Na3AuSe2 (No. 167) was studied in G0W0+BSE, where its binding energy of the lowest direct exciton equals 0.717 eV and its refractive index at 589 nm with excitons equals 2.262.
Within DFT-PBEsol, YTaN2O (Pmc21) is found to have a transverse speed of sound in a polycrystal of 3.408 km/s and an elastic Debye temperature of 487.2 K.